Calculated properties

Q: What does LDA give for (Y, Li) co-doped rutile TiO2 (1 Ti-site Y and 1 interstitial Li in 16 f.u.) (lowest-energy configuration found, relaxed to zero stress, space group P1, ideal rutile axes with a ≤ b, single domain at 0 K and constant strain) (remark: the same calculation in r2SCAN+rVV10 missed its lab check; the rutile cell can't hold a distortion that may lower it; undoped rutile TiO2 comes out much too soft)?
A: The lowest principal value of the static dielectric constant κ is 98.9, the second-largest principal static dielectric constant is 163 and the static dielectric constant κ along the highest-permittivity principal axis is 220.

Task: estimate the PBEsol result for BaTiO3 perovskite with 1 Zn on Ti sites and 1 oxygen vacancy per 8 f.u. (clamped single-domain crystal at 0 K, lowest-energy atomic arrangement found, optimized at zero stress, space group Cm, referred to pseudocubic axes a ≤ b ≤ c) (remark: the same calculation in r2SCAN+rVV10 missed its lab check; the cell is polar, so this may be a frozen ferroelectric's response).
Answer: lowest principal value of the static dielectric constant κ 35.4, second-largest principal static dielectric constant 89.3 and static dielectric constant κ along the highest-permittivity principal axis 111

Q: What does LDA give for perovskite SrTiO3 with 6 Ba for Sr and 6 Hf for Ti in 8 formula units (one quasi-random cell, stress-free, space group Cm, pseudocubic axes a ≤ b ≤ c, single domain at 0 K and fixed strain) (remark: the same calculation in r2SCAN+rVV10 missed its lab check; the cell is polar, so this may be a frozen ferroelectric's response; omits the quantum motion that keeps real SrTiO3 non-polar)?
A: The lowest principal value of the static dielectric constant κ is 37.3, the second-largest principal static dielectric constant is 52.7 and the static dielectric constant κ along the highest-permittivity principal axis is 60.3.

Q: What does PBEsol give for Ruddlesden-Popper Sr5Ti4O13 with 2 Sr replaced by La and 2 Ti replaced by Sc per 2 formula units (lowest-energy configuration located, stress-free, space-group symmetry P-1, ideal Ruddlesden-Popper axes with a ≤ b, clamped single domain at 0 K) (remark: the same calculation in r2SCAN+rVV10 missed its lab check)?
A: The lowest principal value of the static dielectric constant κ is 32.4, the second-largest principal static dielectric constant is 96.8 and the static dielectric constant κ along the highest-permittivity principal axis is 146.